Simulation summary

* a single Ni adatom on monolayer WS2: transition-state theory on PBEsol with r²SCAN+rVV10's prefactor (remark: the same calculation in r2SCAN+rVV10 missed its lab check on barriers) k_hop per path along the easiest direction (T = 25 °C) 0.00021 s⁻¹, k_hop per path along the easiest direction (T = 100 °C) 0.42 s⁻¹, k_hop per path along the easiest direction (T = 250 °C) 2400 s⁻¹, k_hop per path along the easiest direction (T = 400 °C) 300000 s⁻¹